DFT results

HgMoTe2 (P63/mmc) by r2SCAN+rVV10 → volumetric mass density 8.55 g/cm³, energy above the convex hull of competing phases 28 meV per atom, cohesive energy per atom 3.14 eV/atom
Sn10Au4Pd11IrSb6 (P-3m1) by DFT-LDA → volumetric mass density 10.59 g/cm³, energy above the convex hull of competing phases 29 meV per atom, total DOS at the Fermi energy 0.42 per eV per atom
Ba-Mg-Ir compound Ba3Mg4Ir4 (I4/mmm) by r2SCAN+rVV10 → volumetric mass density 8.29 g/cm³, cohesive energy per atom 4.27 eV/atom, total DOS at the Fermi energy 0.30 per eV per atom
zinc tin telluride Zn26SnTe27 (Cm) by r2SCAN+rVV10 → volumetric mass density 5.68 g/cm³, energy above the convex hull of competing phases 27 meV per atom, cohesive energy per atom 2.60 eV/atom
GaAsO3 (Pnma) by r²SCAN → volumetric mass density 6.02 g/cm³, cohesive energy per atom 4.34 eV/atom
NaZn5V5O21S (P1) by r2SCANh → volumetric mass density 3.84 g/cm³, energy above the convex hull of competing phases 37 meV per atom
TiTa3Al8 (P4/mmm) by r²SCAN → volumetric mass density 7.03 g/cm³, energy above the convex hull of competing phases 37 meV per atom, cohesive energy per atom 5.12 eV/atom, total DOS at the Fermi energy 0.23 per eV per atom
Na12C5N10 (C2/m) by r2SCAN+rVV10 → volumetric mass density 2.05 g/cm³, energy above the convex hull of competing phases 51 meV per atom, cohesive energy per atom 4.22 eV/atom
Al4CdAs4S (R3m) by r²SCAN → volumetric mass density 3.94 g/cm³, energy above the convex hull of competing phases -11 meV per atom, cohesive energy per atom 3.66 eV/atom
Ta4C3N (I4/mmm) by r²SCAN → volumetric mass density 14.60 g/cm³, energy above the convex hull of competing phases 70 meV per atom, cohesive energy per atom 8.22 eV/atom, total DOS at the Fermi energy 0.32 per eV per atom
cesium scandium oxide Cs6Sc8O15 (C2/m) by DFT-LDA → volumetric mass density 5.07 g/cm³, energy above the convex hull of competing phases 35 meV per atom
scandium indium zirconium nitride ScInZr2N2 (P6_3/mmc) by r²SCAN → volumetric mass density 6.64 g/cm³, cohesive energy per atom 6.07 eV/atom, total DOS at the Fermi energy 0.473 per eV per atom
barium silver indium telluride Ba2AgInTe3 (Cmce) by r2SCAN+rVV10 → volumetric mass density 5.66 g/cm³, energy above the convex hull of competing phases 131 meV per atom, cohesive energy per atom 3.73 eV/atom
SnBe7Cu16SrSi7Te32 (P-42m) by r2SCANh → volumetric mass density 5.56 g/cm³, energy above the convex hull of competing phases 42 meV per atom
yttrium protactinium arsenide YPaAs2 (I4_1/amd) by r²SCAN → volumetric mass density 7.94 g/cm³, energy above the convex hull of competing phases 25 meV per atom, cohesive energy per atom 5.55 eV/atom, total DOS at the Fermi energy 0.92 per eV per atom
cesium copper scandium selenide Cs2CuSc3Se6 (P321) by r2SCAN+rVV10 → volumetric mass density 4.53 g/cm³, energy above the convex hull of competing phases 55 meV per atom, cohesive energy per atom 4.52 eV/atom
sodium strontium indium oxide Na2SrIn2O5 (C2/m) by r²SCAN → volumetric mass density 5.51 g/cm³, cohesive energy per atom 4.35 eV/atom
La3BaSbTe3 (P4/mmm) by r2SCAN+rVV10 → volumetric mass density 6.11 g/cm³, energy above the convex hull of competing phases 45 meV per atom, cohesive energy per atom 4.96 eV/atom, total DOS at the Fermi energy 0.40 per eV per atom
HfSe2S (P2_1/m) by r²SCAN → volumetric mass density 6.60 g/cm³, energy above the convex hull of competing phases 6 meV per atom, cohesive energy per atom 4.85 eV/atom
FeOF (Cmmm) by r2SCAN+U → volumetric mass density 4.56 g/cm³, energy above the convex hull of competing phases 69 meV per atom [expt.: FeOF (rutile, P42/mnm): density 4.56 g/cm³ (X-ray density, X-ray cell)]
Mo-Os-Ir compound Mo3OsIr3 (P6_3/m) by r2SCAN+rVV10 → volumetric mass density 17.16 g/cm³, energy above the convex hull of competing phases 126 meV per atom, cohesive energy per atom 7.23 eV/atom, total DOS at the Fermi energy 0.71 per eV per atom
Mg4Cd4Zn7GeSe16 (I-4) by r²SCAN → volumetric mass density 4.75 g/cm³, energy above the convex hull of competing phases 49 meV per atom, cohesive energy per atom 2.95 eV/atom
CuSi2P3 (Cc) by r²SCAN → volumetric mass density 3.30 g/cm³, energy above the convex hull of competing phases -100 meV per atom, cohesive energy per atom 4.17 eV/atom
thallium indium chloride TlInCl2 (Amm2) by r2SCAN+rVV10 → volumetric mass density 5.61 g/cm³, energy above the convex hull of competing phases 27 meV per atom, cohesive energy per atom 3.01 eV/atom